Formula; Case; Functional; Remark; Result
reaction MoCp(CO)2(NO)* + H* → Mo(CO)2(NO)* + CpH* on Mo(110) precovered with 11.4 H per nm²; slab area 1.75 × 10⁻¹⁴ cm² per cell; RPBE//rev-vdW-DF2; "only an estimate, as no saddle converged; the clean surface's cell may differ in width; the clean surface's value is doubtful"; transition-state energy relative to that on the clean surface, both referenced to the gas phase 1.66 eV
Ag–In pair (neutral atoms, isolated); lowest electronic state found, classical scattering, repulsive part of the potential, vs. center-of-mass energy; scalar-relativistic r2SCAN; not checked against measurements; "σ_MT(E = 100 eV) 5.38 Å²; σ_MT(E = 300 eV) 3.48 Å²; σ_MT(E = 1000 eV) 1.94 Å²; σ_MT(E = 3000 eV) 1.06 Å²"
reaction Mo((CH3)3CN)2(N(CH3)2)2(g) + Si2H6(g) → MoSi2(s) + 2 CH3C(CH2)CH3(g) + 2 CH3NCH2(g) + 5 H2(g) + N2(g); -; ωB97M-V with measured sublimation enthalpies and rev-vdW-DF2's formation energy of the solid; this method missed its lab check; heat of reaction at 298 K (ΔH) -0.24 eV
SiCl3F_ads → SiCl2F_ads + Cl_ads on silicon-terminated NiSi2(111); -; optB88-vdW//rev-vdW-DF2; not checked against measurements; reaction energy relative to isolated adsorbed species, without coadsorbate interactions -0.93 eV
Kr–Ag pair (neutral atoms, isolated); lowest of the calculated electronic states; scalar-relativistic r2SCAN; -; "energy gap between the two lowest electronic configurations found at 0.3 Å 0.34 eV; energy gap between the two lowest electronic configurations found at 0.35 Å 0.90 eV; energy gap between the two lowest electronic configurations found at 0.4 Å 0.21 eV; energy gap between the two lowest electronic configurations found at 0.5 Å 0.24 eV; energy gap between the two lowest electronic configurations found at 0.7 Å 0.98 eV"
otherwise H-saturated Si(110); reaction F* + H* → HF(g) (recombinative desorption) at two bonded surface atoms (Ge-F and Ge-H), slab model with a 1.25 nm² lateral cell; HSE06-D3(BJ)//r2SCAN+rVV10 with a CCSD(T) cluster correction; r2SCAN+rVV10 missed its lab check on barriers; "activation energy 2.34 eV; E_b,rev referenced to the adsorbed products 0.71 eV"
SiO2 in non-crystalline form; reaction Si-O + H2 → Si-H + H-O of one molecule with one Si-O bond, representative scissile bond of 1.62 Å, attacked Si center 4-fold coordinated by O, departing O 2-fold by Si with a bond angle of 139°; PBE0-D3(BJ) on r2SCAN+rVV10 geometries; "a learned potential made the glass; the highest of 2 saddles"; calculated Γ-point band gap of the cell at the transition state 6.78 eV
the reaction NHN* → NH* + N* on Cu(111); -; r2SCAN+rVV10//rev-vdW-DF2; not checked against measurements; reaction energy relative to isolated adsorbed species, without coadsorbate interactions -0.38 eV
the reaction BH2N(C(CH3)(NCH(CH3)2))(CH(CH3)2)* → BHN(C(CH3)(NCH(CH3)2))(CH(CH3)2)* + H* on Co(0001); -; rev-vdW-DF2; this method missed its lab check; "activation barrier relative to the adsorbed reactant 0.40 eV; transition-state energy relative to the gas-phase reactant -1.89 eV"
oxygen vacancy, low-density amorphous InGaZnO4, 5.53 g/cc; simulation cell of 168 atoms, sample ID 7; HSE06 (relaxed in HSE06); "a learned potential made the glass; not checked against measurements"; migration energy for long-range transport measured from the global-minimum site, charge state +2 1.69 eV
single In-for-Co substitution 2.1 Å under the mixed Al–Co termination of CoAl(110); -; r2SCAN+rVV10 on rescaled rev-vdW-DF2 geometries; "the same calculation in rev-vdW-DF2 missed its lab check on pure metals; the slab may have a lower magnetic state; metastable, as a structure with a displaced host atom lies over 1 eV lower"; "In_Co defect formation energy with chemical potentials from gas-phase InH3 minus 3/2 H2 for In and the ferromagnetic elemental solid for Co 0.52 eV; segregation energy relative to the equivalent site 4.1 Å below the surface (negative if this site is favored) -1.17 eV"
fragmentation pathway [TiF2(NH3)]⁺ → TiF(NH3) + [F]⁺ (gas phase); -; ωB97M-V//ωB97X-D3(BJ); "not checked against measurements; a ground state's spin is unsure"; energy of dissociation at 0 K 17.72 eV
Cl_Se in free-standing monolayer 2H-WSe2 under 2% biaxial tensile strain; -; HSE06; such sites, shapes and spins missed their lab check; "N_↑ − N_↓ (q = +1) 0.0 μ_B; shortest Cl–W interatomic distance at charge +1 2.47 Å; Cl Bader charge, charge state +1 -0.58 e; N_↑ − N_↓ (q = 0) 1 μ_B; shortest Cl–W interatomic distance at charge 0 2.48 Å; Cl Bader charge, charge state 0 -0.60 e"
amorphous GaZnO_x (Ga/Zn = 1/1); "O atom (of a hydroxyl; neighbours Ga at 1.83 Å (which has 4 O), Zn at 2.00 Å (4 O); H at 1.035 Å; 1.04 Å from the defect) at interstitial H (charge +1; as a hydroxyl; nearest metals Ga at 2.3 Å, Zn at 2.3 Å, Ga at 2.4 Å, Ga at 2.6 Å and Zn at 2.8 Å)"; r2SCAN ΔSCF; "a learned potential made the glass; without the cell's charged background, about 0.2 eV higher per unit of positive charge"; E_B(O 1s) − ⟨E_B(O 1s, defect-free film)⟩ 1.05 eV
Al(CH3)Cl* on Al/Rh-terminated RhAl(110); -; rev-vdW-DF2; -; "q_ads (Bader) 0.42 e; work function change upon adsorption at one adsorbate per 1.01 nm² 0.05 eV; highest-frequency harmonic mode of the adsorbate 3008 1/cm"
clean SrO-terminated (001) surface of tetragonal SrTiO3; etch step HCl(g) → Cl (on 2 Sr) + H (on 1 O) (HCl splitting its H-Cl bond, starting over Sr and O), periodic surface cell, 1.21 nm² in area; RPBE//r2SCAN+rVV10; not checked against measurements; energy of reaction, separated reactants to product -2.27 eV